{"formula": "PrNHCl", "sg": "P63mc, No. 186", "xc": "DFT (r2SCAN)", "3p orbital population per Cl atom (occupied states)": 5.5, "normalized first moment of the occupied Cl 3p projected density of states about the VBM [eV]": -3.08}